Simulation summary

Cu1 Lu1 S2(10-12) surface in P3m1, No. 156, S termination above Lu and, on the other side, S termination above Cu / DFT (r2SCAN) / average surface energy: 0.57 J/m^2 / mean direction-averaged surface stress (tensile positive): 0.2 N/m
Cd3 Se4 Te1 Zn2(152) surface in Imm2, No. 44, Cd2Se termination above CdZn2TeSe3 and, on the other side, CdZn2TeSe3 termination above Cd2Se / r²SCAN+rVV10 / average surface energy: 0.44 J/m^2 / mean direction-averaged surface stress (tensile positive): 0.4 N/m
Cu1 Ni3(20-1) surface in C2/m, No. 12, Cu termination above Ni and, on the other side, Ni termination above Ni and Ni / DFT (r2SCAN) / average surface energy: 2.23 J/m^2 / mean direction-averaged surface stress (tensile positive): 2.3 N/m
Hf5AlSn2 in I4/mcm, (110) surface, ending in Hf2Sn2 over 2 Hf and, on the other side, ending in 2 Hf over Sn / DFT (r2SCAN) / average surface energy: 1.70 J/m^2 / mean direction-averaged surface stress (tensile positive): 2.2 N/m
As4 Be1 Cd1 Sn2(001) surface in I-42m, No. 121, a half layer of BeCd termination above 2 As / r²SCAN+rVV10 / average surface energy: 0.86 J/m^2 / mean direction-averaged surface stress (tensile positive): 0.7 N/m
ordered ZnTe0.2Se0.8(01-120) surface in R3m, No. 160, Zn5TeSe4 termination above Zn5TeSe4 / DFT (r2SCAN) / average surface energy: 0.37 J/m^2 / mean direction-averaged surface stress (tensile positive): 0.3 N/m
Na3 Nb1 S4(100) surface in Fdd2, No. 43, S termination above a half layer of S and S and, on the other side, a half layer of S termination above S, S, NaS, Na, NaNb, NaNb, Na, NaS, S, S, S, 2 S, S, Na, Nb, Na4S2, Nb, Na, S, 2 S, S, S, S, NaS, Na, NaNb, NaNb, Na, NaS, S, S, S, 2 S and S / DFT (r2SCAN) / average surface energy: 0.30 J/m^2 / occupied surface-state energy referenced to the valence band top: 0.36 eV / mean direction-averaged surface stress (tensile positive): 0.1 N/m
Ba2SmInSe5 in Cmc21, (041) surface, ending in half a plane of Se over Se and BaSe and, on the other side, ending in half a plane of Se over 2 Se / r²SCAN+rVV10 / average surface energy: 0.70 J/m^2 / mean direction-averaged surface stress (tensile positive): 0.0 N/m